Calculated properties

Lu2TaNbN4O2 (space group Pm) by B3LYP → calculated band gap 3.98 eV